DFT results

La2MgY [C2/m, #12], substitutional cadmium impurity at the magnesium site (Cd_Mg), 1 out of 8 by DFT (r2SCAN) => density of states within about 0.4 eV of the Fermi level 1.178 states/eV per atom
Ga4AsSb3 [P-4m2], neutral Sb-on-As antisite, 32-atom cell by DFT-LDA => computed gap between filled and empty levels 0.000 eV
BaFeP2W(100) surface [I-4m2, #119], 3.8 Å thick film by PBEsol+SOC => work function 4.19 eV
BaZn2Ga6 [P4/mmm] by DFT (r2SCAN) => lattice constant a 4.832 Å, lattice constant c 7.791 Å
Y2ScN3 [P-3m1], (11-20) surface, 8.4 Å film by SOGGA => ionization potential 2.75 eV
Ni4P2Ti [P42/mnm, #136] by PBEsol+DMFT => largest lasting moment of a d shell in the paramagnet 0.226 μB, largest instantaneous moment of a d shell 1.632 μB
CdO6Sn2Zn [R32, #155] by DFT (PBEsol) => onset of strong absorption (10 per μm) 2.981 eV, reflectance at 589 nm 17.14 %, refractive index at 589 nm 2.388, extinction coefficient at 589 nm 0.223, refractive index at 193 nm 2.285, extinction coefficient at 193 nm 0.951
GaS [Cmcm] by GW (G₀W₀@PBEsol) => computed band gap 2.24 eV [observed: GaS (P63/mmc): band gap = 2.53 eV]
Ti3ZnN [P63/mmc], neutral Ti vacancy, 30-atom cell by DFT (PBEsol) => density of states within about 0.4 eV of the Fermi level 0.632 states/eV per atom
AlCNOTi4 [Imm2, #44] by DFT (r2SCAN) => density 4.664 g/cm³, mean distance to the nearest neighbour 2.186 Å, lattice constant a 2.998 Å, lattice constant b 23.84 Å, lattice constant c 5.191 Å, mean distance from C to its 6 nearest neighbours 2.078 Å
AuBiMg2Pd4(11-20) surface [R-3m, #166], 4.5 Å thick film by DFT (PBEsol) => density of states within about 0.2 eV of the Fermi level 0.522 states/eV per atom
In6La5Sr(100) surface [Immm, #71], 8.3 Å thick film by N12 => density of states within about 0.2 eV of the Fermi level 1.179 states/eV per atom
Fe2Si [P-3m1, #164], substitutional indium impurity at the silicon site (In_Si), 1 out of 12 by hybrid DFT (HSE06) => density of states within about 0.4 eV of the Fermi level 0.379 states/eV per atom, spin polarisation near the Fermi level -45.72 %, net spin moment of the cell 58.48 μB, largest spin moment on one atom 3.047 μB
D022 NbAl3 [I4/mmm], Ag substituting for Al (site 1 of 2), 1 in 27 by r2SCAN+SOC (remark: doubtful: it includes the strain energy of another functional's geometry) => substitution energy 1.66 eV
AlB3N2P2 [Cm, #8] by HSE12 => computed band gap 2.90 eV
Cd5HgS4Te2 [P1], neutral S vacancy (site 4 of 4), 24-atom cell, from the pure elements by MACE-MPA-0+D3(BJ) (machine-learned potential) => defect formation energy 1.64 eV